r²SCAN+D3(BJ)+SOC predicts that BP in R3̄m has a Hill shear modulus of 172.7 GPa, a VRH Young's modulus of 387.7 GPa, a C11 of 425.6 GPa, a C12 of 61.96 GPa and a C13 of 33.72 GPa. As measured, BP (F-43m) has a shear modulus of 136 GPa and a Young's modulus of 324 GPa.
DFT (PBE) gives ZrGeSi₂O₈ in P2/m (-1% biaxial strain in the (100) plane) a calculated band gap of 1.4 eV.
HSE06@PBE gives Al3BN4 in Pm (at 6 GPa) a calculated band gap of 5.7 eV.
DFT (PBE) predicts that TlNbGe₂ in P6₃mc has an electronic density of states near the Fermi level (within about 0.2 eV) of 0.484 states/eV per atom.
DFT (PBE) gives Te-I (-0.75% biaxial strain in the (10-10) plane) a c lattice constant of 5.912 Å, a crystallographic density Dx of 6.081 g cm⁻³, an average nearest-neighbor distance of 2.889 Å, a shortest Te–neighbor distance in the first coordination shell of 2.887 Å, a longest Te–X distance (X = first-shell neighbor) of 2.893 Å and an out-of-plane strain normal to (101̄0) of 0.891 %. Measurements on unstrained Te (hexagonal (trigonal symmetry), P3121) find a = 4.45, c = 5.91 Å. Measurements on unstrained Te (hexagonal-rhombohedral, metallic, P3121) find a density of 6.24 g/cm³.
PET-OMAD-S+D3(BJ) (machine-learned potential) gives InGaSb₂ in P3m1 (-3% uniaxial strain along [0001]) an E_strain of 6.594 meV/atom and a uniaxial normal stress (compression negative) of -2.367 GPa.
SevenNet-0 (machine-learned potential) predicts that NbMnC in Pnc2 (+2.4% uniaxial strain along [001]) has an E_strain of 2.200 meV/atom and a uniaxial normal stress (compression negative) of 2.643 GPa.
GFN1-xTB (tight binding) gives CSi3 in P3m1 (-1.2% biaxial strain in the (0001) plane) an electronic density of states near the Fermi level (within about 0.2 eV) of 0.088 states/eV per atom, an E_strain of 3.602 meV/atom and an average in-plane stress (σxx + σyy)/2 (tensile > 0) of -2.596 GPa.